formula, symmetry, case, functional, remark, result
Ga1 Pt6 Y1, P4/mmm, -, OFR2, -, average DOS within approximately ±0.4 eV of the Fermi level 0.602 states/eV per atom
Fe3 V1 Zr2, R-3m, "Pt on the Fe site, 1 in 12", r2SCAN, doubtful, average DOS within approximately ±0.4 eV of the Fermi level 0.888 states/eV per atom; spin polarization ratio near the Fermi energy -3.03 %; total spin magnetic moment of the cell 11.99 Bohr magnetons; largest single-site spin moment (m_max) 2.041 Bohr magnetons
Si4GeSn3, P3m1, "In substituting for Sn (site 1 of 3), 8.33% In", MS2, -, average DOS within approximately ±0.4 eV of the Fermi level 0.125 states/eV per atom
Ag1 Al4 Ni3, P4/mmm, -, PBEsol, -, average DOS within approximately ±0.4 eV of the Fermi level 0.356 states/eV per atom
Se1 Ta2, P4/nmm, "Ge on the Ta site (13-fold site), 12.5% Ge", rVV10, -, average DOS within approximately ±0.4 eV of the Fermi level 0.554 states/eV per atom
Hf1 Pd5 Zn1, P4/mmm, -, HSE12s, -, average DOS within approximately ±0.4 eV of the Fermi level 0.283 states/eV per atom
FeCo6Ge, P-6m2, -, LDA, -, average DOS within approximately ±0.4 eV of the Fermi level 1.422 states/eV per atom; spin polarization ratio near the Fermi energy -30.39 %; largest single-site spin moment (m_max) 2.268 Bohr magnetons
La3 Ru1, Pnma, "Zr on the La site (site 1 of 2), 4.17% Zr", r²SCAN+SOC, -, average DOS within approximately ±0.4 eV of the Fermi level 1.103 states/eV per atom
RhAgF6, R-3, "Au substituting for Ag, 1 in 4", r2SCAN, doubtful, average DOS within approximately ±0.4 eV of the Fermi level 0.426 states/eV per atom; spin polarization ratio near the Fermi energy -77.10 %; total spin magnetic moment of the cell 8 Bohr magnetons
Hf4C3S, R-3m, -, r²SCAN-L, -, average DOS within approximately ±0.4 eV of the Fermi level 0.324 states/eV per atom
Al8 C3 N4, R-3m, -, HSE06, -, average DOS within approximately ±0.4 eV of the Fermi level 0.071 states/eV per atom
La8As3PS4, R-3m, "Se substituting for S (site 2 of 2), 1 in 8", r2SCAN, -, average DOS within approximately ±0.4 eV of the Fermi level 0.386 states/eV per atom
Ir1 Pd3 Sc4, P4/mmm, -, HSE12s, -, average DOS within approximately ±0.4 eV of the Fermi level 0.460 states/eV per atom
Au2 Mg1 Y1, P4/mmm, -, PBEsol, -, average DOS within approximately ±0.4 eV of the Fermi level 0.510 states/eV per atom; Voigt–Reuss–Hill shear modulus 34.05 GPa; polycrystalline Young's modulus (Hill) 90.58 GPa; elastic stiffness constant C11 118.5 GPa; elastic stiffness constant C12 64.66 GPa; elastic stiffness constant C13 76.55 GPa
Mo7 V1, R-3m, "Hf on the vanadium site, 1 in 4", HSE06, -, average DOS within approximately ±0.4 eV of the Fermi level 0.407 states/eV per atom
Ba2Pd3In, R-3m, "neutral In-on-Ba antisite, 24-atom cell", TM, -, average DOS within approximately ±0.4 eV of the Fermi level 0.503 states/eV per atom
Hf1 Si8 Ti2 V1, P1, "neutral vanadium antisite on the Si site (next to 2 Hf, 2 Si and 4 Ti), 36-atom cell", MS-PBEl, -, average DOS within approximately ±0.4 eV of the Fermi level 0.379 states/eV per atom
Ti2RhC, R-3m, "neutral Rh vacancy, 28-atom cell", r2SCAN, -, average DOS within approximately ±0.4 eV of the Fermi level 0.625 states/eV per atom
Te4 V1 Zr1, -, "neutral Zr vacancy in a sheet, 36-atom cell", r²SCAN+rVV10, -, average DOS within approximately ±0.4 eV of the Fermi level 0.461 states/eV per atom; spin polarization ratio near the Fermi energy 51.70 %; total spin magnetic moment of the cell 8.394 Bohr magnetons; largest single-site spin moment (m_max) 1.802 Bohr magnetons
VCoPt14, P4/mmm, "neutral B interstitial, 32-atom cell", LDA, -, average DOS within approximately ±0.4 eV of the Fermi level 1.181 states/eV per atom; spin polarization ratio near the Fermi energy -9.13 %; total spin magnetic moment of the cell 6.26 Bohr magnetons; largest single-site spin moment (m_max) 1.981 Bohr magnetons
Ir2 Ni1 Zr1, P4/mmm, -, MS-B86bl, -, average DOS within approximately ±0.4 eV of the Fermi level 0.751 states/eV per atom
Hf1 Mg1 Sc2, P4/mmm, "neutral Mg antisite on the Sc site, 48-atom cell", HSEsol, -, average DOS within approximately ±0.4 eV of the Fermi level 0.681 states/eV per atom
Al1 As3 Ga5 N3, P31m, "Sn on the As site (next to 1 Al and 3 Ga), 1 in 9", N12, -, average DOS within approximately ±0.4 eV of the Fermi level 0.176 states/eV per atom
D03 Fe3Al, -, "Cr on the Fe site (next to 8 Fe), 1 in 24", PBEsol, doubtful, average DOS within approximately ±0.4 eV of the Fermi level 1.068 states/eV per atom; spin polarization ratio near the Fermi energy -13.10 %; total spin magnetic moment of the cell 39.31 Bohr magnetons; largest single-site spin moment (m_max) 2.404 Bohr magnetons